First-principles data

According to DD-PBE0 on HSE06 geometries, an O–Mg defect pair (O_N–Mg_Al) in AlN (aluminum nitride) (charge +1, spin 1/2, about Cs symmetry, nucleus: Al with 4 N at 1.87 to 1.91 Å, 1.91 Å from the atom with the most spin) (remark: the isotropic part lacks core polarization) has an isotropic component of the aluminum-27 hyperfine interaction of -26.3 MHz and a ²⁷Al dipolar hyperfine coupling b (A_∥ = a_iso + 2b) of 1.48 MHz.
According to DD-PBE0 on HSE06 geometries, a H–Ta defect pair (H_i–Ta_Hf) in monoclinic hafnium oxide (charge -1, spin 1/2, about C1 symmetry, nucleus: Hf with 7 O at 2.06 to 2.23 Å, 3.95 Å from the atom with the most spin) (remark: hardly checked against measurements for such a metal; the isotropic part lacks core polarization) has an isotropic hyperfine coupling constant of ¹⁷⁷Hf of 6.78 MHz and a ¹⁷⁷Hf anisotropic hyperfine parameter b (A∥ = a + 2b) of 0.42 MHz.
At the optB88-vdW//rev-vdW-DF2 level, the conversion of surface-bound HCHO to surface-bound CH2 and one O adatom on Ru(0001) with acac preadsorbed at an areal density of 2.5 nm⁻² (1.59 nm² cell, acac: acetylacetonate) (remark: not checked against measurements) shows a surface reaction energy ΔE, each adsorbate in its own cell of -0.97 eV.
At the RPBE level, an ordered alloy with V on 1 of 8 Ti sites in TiN (titanium nitride) in No. 225 (neutral Ti7VN8 cell of symmetry Fm-3m, in tension along [100], other stresses relaxed) shows a true stress at 13.6% tensile strain of 28.2 GPa, a true stress at 15% tensile strain of 28.1 GPa and a true stress at 17.5% tensile strain of 27.3 GPa.
According to RPBE on r2SCAN geometries, vacancy-mediated Ca diffusion in TaC (tantalum carbide) in No. 225 (substituting for Ta, as a complex with a vacant Ta site) (remark: not checked against measurements) has a solute–vacancy binding enthalpy at 0 K (positive when the pair is bound) of -0.11 eV.
According to HISS, a Si dangling bond (backed by three Si) near the interface of HfSiO4 on Si(001) (0.5 Å into the Si from interface 2, the lower (001) face of Si against HfSiO4, total charge 0, reaction: Si• + H2O → Si-OH + H) (remark: one path at one site in one model; the released atom ends up bonded, not free; an end point may not be fully relaxed; the path dips below its start; not checked against measurements) has an energy of reaction (final minus initial state) of -0.23 eV.
At the BEEF-vdW on rev-vdW-DF2 geometries level, an ordered monolayer of the carboxylic acid C12H25NO2 (R-COOH → RCOO* + ½ H2, R = 11-aminoundecyl) on adsorbate-free Mo(110) surface (3.58 × 10¹⁴ molecules/cm², 1 per cell) (remark: this kind of calculation missed its lab check; such changes were mostly too negative; a carboxylate has bent over, and binds through its carbon too) shows a ΔWF upon coating of -1.56 eV.
At the r2SCAN-D4/SMD//B3LYP-D4 with 12 explicit outer waters level, the aqueous half-reaction [Ni(NH3)4(H2O)2]³⁺ + e⁻ → [Ni(NH3)4(H2O)2]²⁺ (remark: the method's mean absolute error on like measurements is 0.30 V) shows a standard electrode potential vs SHE of 1.11 V.